{"formula": "non-crystalline In–Ga–Zn oxide with [In]:[Ga]:[Zn] = 1:3:2", "case": "Ga atom (bonded to 4 O; 3.97 Å from the defect) at an O vacancy holding one H (charge +1; as H on metal; the missing O was bonded to 2 Ga and 1 Zn; nearest metals Ga at 1.7 Å, Zn at 1.9 Å, Ga at 2.1 Å, Ga at 2.9 Å and In at 3.5 Å)", "xc": "HSE06 on r2SCAN geometries", "remark": "such values missed their lab check; a learned potential made the glass; the sign means little, as η is near 1", "⁷¹Ga quadrupole coupling constant (C_Q) [MHz]": -15.4}
{"formula": "surface reaction Si2_ads → 2 Si_ads at the Al/Rh-terminated (110) surface of RhAl", "xc": "r2SCAN+rVV10//rev-vdW-DF2", "remark": "not checked against measurements; an adsorbate's atoms are at most weakly bonded to each other", "reaction energy with each species adsorbed separately [eV]": -0.10}
{"formula": "4H-SiC (P63mc) with Sn on 1.56% of the C sites (7.6×10²⁰ cm⁻³)", "case": "periodic array of neutral dopants, site beside 4 Si (hexagonal), at the undoped r2SCAN lattice, site symmetry 3m, no spin-orbit coupling", "xc": "LAK on r2SCAN geometries", "remark": "not checked against measurements; another form is close in energy, and other methods may prefer it", "theoretical mean energy of the Sn p level in the gap (above the valence band edge) [eV]": 0.86, "theoretical bottom of the Sn p level in the gap (above the valence band edge) [eV]": 0.65, "theoretical top of the Sn p level in the gap (above the valence band edge) [eV]": 1.16, "electron filling of the tin p level in the bandgap [%]": 100, "share on Sn of the Sn p level in the gap [%]": 34}
{"formula": "4H-silicon carbide", "case": "Ru_Si, 4H phase, 1×10²⁰ cm⁻³ neutral defects on Si h sites", "xc": "r2SCAN + T-matrix and Boltzmann transport", "remark": "this method missed its lab check", "300 K lattice thermal conductivity k_⊥c [W/m·K]": 182, "lattice contribution to the thermal conductivity in the c direction at 300 K [W/m·K]": 159}
{"formula": "the gas-phase dissociation SiMe(NEt2) → SiMe + NEt2", "xc": "PBE0-D3(BJ)//ωB97X-D3(BJ)", "remark": "not checked against measurements", "BDE(0 K) [eV]": 3.82}
{"formula": "AlN(0001), with OH on three in four of the top Al atoms and H2O on the rest", "case": "etch step *Al + *OH + HF(g) + HF(g) → *Al-F + HF(g) + H2O(g) (HF turning OH into H2O, with a second HF as the proton's relay), 1.00 nm² cell", "xc": "r2SCAN+rVV10", "remark": "not checked against measurements; other bonds change too; the polar slab has an unscreened field; the surface is metastable, as it has a lower form", "coadsorption energy E_coads of both reactant molecules (negative = bound) [eV]": -1.73, "E_rxn (non-interacting products minus non-interacting reactants) [eV]": -0.41, "reaction energy from separated reactants to adsorbed products [eV]": -1.78, "energy change on desorption of both gaseous product molecules [eV]": 1.37}
{"formula": "low-density amorphous structure of InGaZnO4 at 4.75 grams per cubic centimetre", "case": "In atom (neighbours O at 2.06, 2.07, 2.18, 2.22 and 2.27 Å; nearest metal Ga at 3.07 Å; 5.11 Å from the defect) at an O vacancy (charge +1; the missing O was bonded to 1 In, 2 Ga and 1 Zn; nearest metals Ga at 1.9 Å, Ga at 2.1 Å, In at 2.3 Å, Zn at 2.5 Å and Ga at 2.9 Å)", "xc": "r2SCAN", "remark": "a learned potential made the glass; this form is never the stable one in HSE06", "N_s↑ − N_s↓ in the atom's PAW sphere [electrons]": 0.005, "p-electron spin moment of the atom within its PAW sphere [electrons]": 0.001, "net spin of d character in the atom's projector augmented-wave sphere [electrons]": 0.001}
{"formula": "O⁻ + AsOCl⁺ ion-pair channel of gas-phase AsO2Cl under electron impact", "xc": "B2GP-PLYP-D3(BJ)//ωB97X-D3(BJ)", "remark": "not checked against measurements", "thermochemical threshold at 0 K [eV]": 12.26}
{"formula": "amorphous Al2O3/amorphous In3GaZn2O8 heterostructure", "case": "In atom (bonded to 5 O at 2.10 to 2.20 Å; 0.6 Å into the amorphous Al2O3 from the interface) in a stack", "xc": "r2SCAN ΔSCF on HSE06 geometries", "remark": "atoms' shifts narrowly missed their lab check; one small model of the interface; includes this model's interface dipole", "In 3d binding energy shift relative to the average inside the amorphous In3GaZn2O8 [eV]": 0.39}
{"formula": "bare W(110)", "case": "reaction MoOF4 → MoOF3* + F* at a full inhibitor layer of acetylacetone (enol) (bound by Hacac → C5H7O2* + ½ H2; 2.7 per nm²), 1.48 nm² cell", "xc": "rev-vdW-DF2//r2SCAN+rVV10", "remark": "not checked against measurements; other bonds change too", "E_TS relative to the separated reactants [eV]": -0.75, "shift of the transition-state energy by the inhibitor, inhibited less uninhibited surface, each at its best site [eV]": 2.75, "adsorbed-product state energy with respect to the isolated reactants [eV]": -1.72}
{"formula": "short-circuited capacitor of tetragonal P4mm BaTiO3(001) with O-terminated RuO2(110) electrodes", "case": "11 cation planes thick, ending in BaO, rutile RuO2 strained to fit the film, single domain", "xc": "LDA on r2SCAN+rVV10 geometries", "remark": "the same calculation in r2SCAN+rVV10 missed its lab check; an interface reacted; sensitive to spin; includes any change in the interface's bonding", "electron barrier change ΔΦ_n upon polarization switching (away from the electrode minus toward it) [eV]": 0.07}
{"formula": "the reactant complex of the gas-phase protolysis BBr3 + CH3OH → BBr2OCH3 + HBr", "case": "singlet", "xc": "PW6B95-D3(BJ)//ωB97X-D3(BJ)", "remark": "not checked against measurements", "H − H(separated reactants) at 298 K [kJ/mol]": -50.9}
{"formula": "HfMoGe", "sg": "No. 62", "case": "at the r2SCAN equilibrium geometry, lattice constants ordered b < a < c", "xc": "r2SCAN", "average carrier speed at the Fermi level [×10⁵ m/s]": 4.39}
{"formula": "gaseous POBr2", "case": "name: dibromooxophosphorus", "xc": "ωB97M-V//ωB97X-D3(BJ)", "Br 4p component of the MO hosting the attached electron after geometry relaxation of the anion [%]": 44, "O 2p component of the MO hosting the attached electron after geometry relaxation of the anion [%]": 22, "P 3p component of the MO hosting the attached electron after geometry relaxation of the anion [%]": 15, "P 3s component of the MO hosting the attached electron after geometry relaxation of the anion [%]": 15, "RMS radius of the excess-electron orbital in the relaxed anion [Å]": 2.1}
{"formula": "non-crystalline In–Ga–Zn oxide with [In]:[Ga]:[Zn] = 2:3:1", "case": "In atom (neighbours O at 2.08, 2.13, 2.14, 2.25, 2.27 and 2.33 Å; nearest metal Ga at 3.18 Å; 4.26 Å from the defect) at an O vacancy holding one H (charge 0; as H on metal; the missing O was bonded to 1 In and 2 Ga; nearest metals In at 1.8 Å, Ga at 1.9 Å, Ga at 2.4 Å, Zn at 2.8 Å and In at 3.0 Å)", "xc": "HSE06 on r2SCAN geometries", "remark": "not checked against measurements; a learned potential made the glass; this method's Ga and In couplings were 30 to 70% too small in two measured radicals; the isotropic part lacks core polarization; this form is never the stable one in HSE06", "isotropic hyperfine parameter a for In-115 [MHz]": 57.3, "principal value of A(¹¹⁵In) with the smallest magnitude [MHz]": 55.2, "¹¹⁵In hyperfine interaction along the principal axis of second-strongest coupling [MHz]": 55.2, "strongest principal hyperfine coupling to the indium-115 nucleus [MHz]": 61.3}
{"formula": "CH3CH2C(O)CCHC(a) → CH3CHC(O)CCHC(a) + H(a) on the Mo(110) facet", "xc": "harmonic transition-state theory on optB88-vdW//rev-vdW-DF2", "remark": "the same calculation in rev-vdW-DF2 missed its lab check on barriers", "log10 of the forward rate constant in s⁻¹ at 200 °C": 6.1, "log10 of the forward rate constant in s⁻¹ at 300 °C": 7.3, "log10 of the forward rate constant in s⁻¹ at 400 °C": 8.0, "log10 of the reverse rate constant in s⁻¹ at 300 °C, per site at unit coverages": 5.3}
{"formula": "amorphous SiO2 surface with an OH density of 4.1 nm⁻²", "case": "dimethylbis(methylcyclopentadienyl)hafnium adsorbed on a full inhibitor layer of acetic acid (bound by AcOH + OH* → C2H3O2* + H2O; 3.4 per nm²), less one molecule per cell,, 1.45 nm² surface unit cell", "xc": "optB88-vdW//r2SCAN+rVV10", "remark": "not checked against measurements; one patch of a glass that a learned potential made; the slab has a lower form", "energy of molecular adsorption, with negative values meaning bound [eV]": -1.03}
{"formula": "gas-phase dissociative electron attachment e⁻ + TaEtCl → TaCl⁻ + C2H5", "xc": "B2GP-PLYP-D3(BJ)//ωB97X-D3(BJ)", "remark": "not checked against measurements; a ground state's spin is unsure", "thermochemical threshold at 0 K [eV]": 2.11}
{"formula": "gas-phase dissociative ionization e⁻ + NiCl2(thf) → NiCl2 + THF⁺ + 2 e⁻", "case": "thf: tetrahydrofuran", "xc": "ωB97M-V//ωB97X-D3(BJ)", "remark": "not checked against measurements", "thermochemical threshold at 0 K [eV]": 10.28}
{"formula": "reaction Rh(acac)(CO)2* → Rh(acac)(CO)* + CO* on Rh(111) precovered with 23.5 B per nm²", "case": "1.57 nm² cell, acac: acetylacetonate", "xc": "RPBE//rev-vdW-DF2", "remark": "the surface itself rearranges; the layer has a lower arrangement that the search missed; the search may have missed a lower arrangement of the layer; only an estimate, as no saddle converged", "activation energy (E_a) relative to the adsorbed reactant state [eV]": 0.86}
{"formula": "Si•(Si₂Ge) dangling bond near the HfO2/SiO2/Si0.5Ge0.5(001) interface with the Si0.5Ge0.5 held to the Si in-plane lattice", "case": "interface 4: lower (001) face of Si0.5Ge0.5 abutting SiO2, 0.6 Å into Si0.5Ge0.5", "xc": "r2SCAN", "remark": "one site in one model; the same calculation in HSE06 failed its lab check on Si and SiC", "energy of the 0/-1 transition level relative to the valence-band edge of Si0.5Ge0.5 [eV]": 0.09}
{"formula": "O-vacancy defect near the interface of an amorphous HfO2 film on amorphous SiO2", "case": "0.3 Å into the amorphous HfO2 from interface 1, total charge +1, reaction: H in the O vacancy → the vacancy + H on a nearby anion", "xc": "HSE06", "remark": "one path at one site in one model; not checked against measurements", "forward barrier height [eV]": 2.07}
{"formula": "LaOs2Si2", "sg": "No. 139", "xc": "PBEsol + Boltzmann transport", "remark": "the same calculation in r2SCAN missed its lab check", "a-axis electron mean free path at 295 K, ρλ/ρ_ph [nm]": 8.10, "λ_c at 295 K, electron mean free path from (ρλ)_c/ρ_ph,c [nm]": 8.59, "current-weighted electron mean free path along the a axis at 295 K [nm]": 8.66, "c-axis electron mean free path at 295 K (current-weighted average) [nm]": 9.19}
{"formula": "formation of SiH(OH)(SiH3)(OSiH3) and SiH4 from H2O and SiH(SiH3)2(OSiH3) in aqueous solution", "case": "non-ionized species at 1 mol·L⁻¹ in pure water, solvent not modeled explicitly", "xc": "LC-ωPBE-D3(BJ)/SMD//B3LYP-D4", "remark": "checked against only a few measurements", "free energy of reaction ΔG_r (T = 25 °C) [kJ/mol]": -94.9}